DFT results

Mg5Co in P4/mmm / GGA-PBEsol / electron-phonon resistivity at 300 K: 7 μΩ-cm
chalcopyrite AlCuSe2 in #122, -2% (100) biaxial strain / SevenNet-0 (machine-learned potential) / ΔE vs. the undeformed cell: 3.872 meV atom⁻¹ / avg. in-plane stress (+ = tension): -1.418 GPa
C11b AlCr2 in #139, -2% uniaxial strain parallel to [100] / r²SCAN / lowest zone-center optical phonon frequency (negative if imaginary): 236.4 1/cm
BaCsSb in #129 / r²SCAN (remark: doubtful) / directionally averaged hole effective mass (harmonic mean): 0.993 m_0
Pb6S2Se5Zn in #160 / MS-PBEl (remark: doubtful: it includes the strain energy of another functional's geometry) / ΔHf: -0.4 eV atom⁻¹
CdOSeSr in #186 / PBEsol+D3 / theoretical minimum direct band gap: 1.427 eV
AlMoTiZn in #47, at the lattice parameters of TiMoAuAl / vdW-DF3-opt1 / density of states within about 0.2 eV of the Fermi energy: 0.552 states/eV per atom / average vF: 4.069 10⁵ m/s
AgBaCl6 in #166 / GGA-PBEsol / C33: 74.76 GPa / C44: 11.35 GPa / Poisson's ratio (Voigt–Reuss–Hill average): 0.366 / isotropic aggregate VP: 3.261 km/s / S-wave velocity of the polycrystalline material: 1.501 km/s / elastic Debye temperature θD: 172.0 K